DFT results

formula & symmetry & method & result \\
\hline
KTl(SH)2 & I4/m & DFT (r2SCAN) & electric field gradient V$_{zz}$ at K -0.65 ×10²¹ V/m²; electric field gradient asymmetry η at the potassium nucleus 0.00; K quadrupolar coupling magnitude 0.946 MHz; K NQR frequency ν$_{NQR}$ (highest line) 0.473 MHz; electric field gradient V$_{zz}$ at Tl -1.36 ×10²¹ V/m²; electric field gradient asymmetry η at the thallium nucleus 0.00 \\
(NH$_{4}$)$_{2}$C$_{4}$O$_{4}$ & No. 12 & r2SCAN+rVV10 shifted to the HSE06 gap & RI (long-wavelength limit) 1.64; electronic contribution to the dielectric constant 2.69; real part of the complex refractive index at 589 nm 1.67; double refraction at long wavelengths 0.372; birefringence value (Δn) at λ = 589 nm 0.407; Abbe no. 34 \\
Fe$_{3}$AlGe & No. 166 & DFT (r2SCAN) & occupation n_3d per Fe atom 6.8; centre of gravity of the occupied Fe 3d states with respect to the Fermi energy -2.60 eV; occupation n_3p per Al atom 2.3; centre of gravity of the occupied Al 3p states with respect to the Fermi energy -3.46 eV; occupation n_4s per Ge atom 1.5; centre of gravity of the occupied Ge 4s states with respect to the Fermi energy -8.95 eV \\
La$_{4}$Mg$_{3}$Pd & No. 123 & DFT (r2SCAN) & shortest La–Pd distance 3.21 Å; shortest La–Mg distance 3.41 Å \\